Formula	Symmetry	System	Theory	Remark	Result	measured
rhombohedral perovskite LaCuO3	-	nickel incorporated on the copper sublattice, 1 in every 8 substituted	hybrid DFT (HSE06)	doubtful: the cells may differ in a second way, such as a distortion that only some of them made, so their differences needn't come from the stated change	density of states within about 0.4 eV of the Fermi level 0.110 states/eV per atom	-
BaPb3O4	Pm	-	r²SCAN+D3(BJ)	-	energy of formation -1.72 eV/atom	-
tetragonal Ni1 Ru3 Y4	I4/mmm, no. 139	(100)-oriented surface, film thickness 9.5 Å	DFT (PBEsol)	-	surface energy 1.61 J/m2	-
tetragonal Ga1 Rh6 V1	P4/mmm, no. 123	silver incorporated on the rhodium sublattice (next to 8 Rh and 4 V), 1 in every 24 substituted	hybrid DFT (HSE06)	-	density of states within about 0.4 eV of the Fermi level 0.486 states/eV per atom	-
tetragonal Co4 Zn1	I4/m, no. 87	(110)-oriented surface, film thickness 3.9 Å	DFT (r2SCAN)	-	mean distance to the nearest neighbour 2.327 Å; distance between the film's outermost nuclei 2.731 Å; shortest distance between two atoms 2.297 Å	-
orthorhombic Sc2 Se1	Pnma, no. 62	(100)-oriented surface, film thickness 10.8 Å	DFT (r2SCAN)	-	work function 3.51 eV	-
Mg2GeSiO6	P21/c	neutral Si vacancy, 40-atom cell	hybrid DFT (HSE06)	-	calculated widest gap near the Fermi level 4.032 eV; calculated gap between filled and empty levels 0.963 eV; net spin moment of the cell 4 μB; largest spin moment on one atom 0.653 μB	-
hexagonal As3 Ti5	P63/mcm, no. 193	neutral titanium vacancy defect (5-fold site), supercell size: 32 atoms	HISS	-	density of states within about 0.4 eV of the Fermi level 0.468 states/eV per atom	-
monoclinic Cr1 F4 Na2	P21/c, no. 14	(010)-oriented surface, film thickness 9.4 Å	vdW-DF-C09	-	largest spin moment on one atom 3.678 μB	-
trigonal F6 Mg1 Zn2	P-31m, no. 162	-	PBEsol+U	-	calculated band gap 5.21 eV	-
SrIrZnSn	R3m	(11-20) surface, 8.8 Å film	mBEEF	doubtful: it includes the strain energy of another functional's geometry	surface energy 0.96 J/m2	-
Sb2AsS2	C2/m	sheet, 1 layer	HISS+SOC	doubtful: this k-mesh is coarse for a metal	electron affinity 3.26 eV	-
ZrSnS4	-	neutral Zr vacancy in a sheet, 36-atom cell	DFT (LDA)	doubtful	ionization energy 6.55 eV	-
MgLaPdSi2	I-4m2	-	AM05	-	density of states within about 0.4 eV of the Fermi level 0.269 states/eV per atom	-
rhombohedral Co7 Ge3 Hf4 Si3	R3m, no. 160	neutral hafnium vacancy defect (12-fold site), relative to the pure elements, supercell of 34 atoms	DFT (PBEsol)	-	defect formation energy 3.64 eV	-
orthorhombic Pd6 Pt2 V1	Fmmm, no. 69	cobalt incorporated on the platinum sublattice, 1 in every 6 substituted	DFT (PBEsol)	-	density of states within about 0.4 eV of the Fermi level 1.010 states/eV per atom; spin polarisation near the Fermi level -13.34 %; net spin moment of the cell 2.474 μB; largest spin moment on one atom 1.917 μB	-
monoclinic Cd3 Mg2 Te5	Cm, no. 8	neutral magnesium vacancy defect (site 2 of 2), supercell size: 30 atoms	DFT (r2SCAN)	-	mean outward shift of the defect site's first shell of neighbours -0.178 Å; largest shift of a host atom 0.229 Å	-
monoclinic Au2 Hf1 Hg1 Li2	Cm, no. 8	-	DFT (r2SCAN)	-	energy of formation -0.34 eV/atom	-
rhombohedral Al2 B2 P3 Sb1	R3m, no. 160	neutral antimony-on-phosphorus antisite defect (site 3 of 3), supercell size: 32 atoms	DFT (r2SCAN)	-	mean outward shift of the defect site's first shell of neighbours 0.240 Å; largest shift of a host atom 0.240 Å	-
chalcopyrite CuGaSe2	-	chromium incorporated on the copper sublattice, 1 in every 8 substituted	HISS	doubtful	calculated widest gap near the Fermi level 1.265 eV	undoped CuGaSe2 (chalcopyrite, I-42d): band gap 1.67 eV
trigonal Hf3 S3 Se2 Te1	P3m1, no. 156	bromine incorporated on the tellurium sublattice, 1 in every 4 substituted	TM	-	density of states within about 0.4 eV of the Fermi level 0.245 states/eV per atom	-
monoclinic Ga1 P1 Sb1 Sr2	P21/m, no. 11	-	r²SCAN-L	-	density of states within about 0.2 eV of the Fermi level 0.402 states/eV per atom	-
monoclinic Nb1 Pd2 Pt4	C2/m, no. 12	(110)-oriented surface, film thickness 10.7 Å	DFT (r2SCAN)	-	density of states within about 0.2 eV of the Fermi level 0.645 states/eV per atom	-
Heusler ScCu2Ga	-	(110)-oriented surface, film thickness 8.6 Å	DFT (r2SCAN)	-	mean distance to the nearest neighbour 2.584 Å; distance between the film's outermost nuclei 6.991 Å; shortest distance between two atoms 2.541 Å	-
tetragonal As2 Hf1 Ti2 Zr1	I4mm, no. 107	neutral titanium-on-zirconium antisite defect, relative to the pure elements, supercell of 30 atoms	SOGGA11	doubtful: it includes the strain energy of another functional's geometry	defect formation energy 0.40 eV	-
InGaAl2P4	P2221	neutral In vacancy, 32-atom cell, from the pure elements	SCAN	doubtful: it includes the strain energy of another functional's geometry	defect formation energy 4.52 eV	-
hexagonal Mg1 Mo1 N2	P63/mmc, no. 194	chromium incorporated on the magnesium sublattice, 1 in every 8 substituted	AM05	-	net spin moment of the cell 4 μB; largest spin moment on one atom 2.736 μB	-
trigonal Cu2 Ge1 Se3	P31m, no. 157	silicon incorporated on the germanium sublattice, 1 in every 6 substituted	rMS-RPBEl	-	density of states within about 0.4 eV of the Fermi level 0.423 states/eV per atom	-
VIr8Ni2	C2/m	(100) surface, 19.5 Å film	DFT (PBEsol)	-	density of states within about 0.2 eV of the Fermi level 1.032 states/eV per atom	-
BaBF5	Pmn21	Si substituting for B, 1 in 4	GW (G0W0@r²SCAN)	doubtful	calculated widest gap near the Fermi level 5.341 eV	-
monoclinic Ca3 P3 S1 Te2 Y3	Cm, no. 8	-	DFT (r2SCAN)	-	bulk modulus 61 GPa	-
YAgSn	-	(10-10) film, about 8 Å thick, with Cd for the outermost Ag	DFT (r2SCAN)	-	work function 4.64 eV	-